With r²SCAN, we obtain for natrochalcite-type Cu2RbH3Se2O10 a magnetic moment of 0.0 μB per atom.
With r²SCAN, we obtain for Pd4VNb (space group Pmmm, #47) a magnetic moment of 0.0 μB per atom.
Calculations on Mo5Ta6Ti (space group Cmmm, #65) with r²SCAN yield a magnetic moment of 0.1 μB per atom.
Calculations on Sr4N2Cl5 (space group Immm, #71) with r2SCAN+rVV10 yield a magnetic moment of 0.0 μB per atom.